{"compound": "In4NAs3", "space_group": "P-4m2", "system": "neutral V_In center (next to 4 As), supercell of 32 atoms", "method": "r2SCAN+rVV10", "theoretical gap between filled and empty levels [eV]": 0.000}
{"compound": "CaNi4O8", "space_group": "R-3m", "system": "S_O center (site 1 of 2), site fraction 1/16", "method": "r2SCAN", "theoretical gap between filled and empty levels [eV]": 0.097}
{"compound": "Ba4Sn3O10", "space_group": "I4/mmm", "system": "Bi_Sn center (site 1 of 2), site fraction 1/6", "method": "TPSSh", "theoretical gap between filled and empty levels [eV]": 0.000}
{"compound": "Sr2ZnSb2", "space_group": "Ibam", "system": "Sn_Sb center, site fraction 1/12", "method": "N12", "theoretical gap between filled and empty levels [eV]": 0.000}